Calculated properties

Q: What does PBEsol ΔSCF on r2SCAN+rVV10 geometries give for a surface Ru atom (bonded to 9 Ru, and to N of the adsorbate; 0.1 Å above the adsorbate-free surface's top heavy atom; one of 4 alike) beside intact adsorbed Mo(NtBu)2(NMe2)2 on bare Ru(0001) slab (at a coverage of 0.63/nm²) (remark: its lab check passed, but had no case like this; partly dissociated, with a bond stretched by over 18%)?
A: The core-level Ru 3d5/2 binding energy (from the Fermi level, calibrated to one measured line) is 279.78 eV and the core-level Ru 3d5/2 binding-energy shift (relative to the substrate's own line) is -0.21 eV.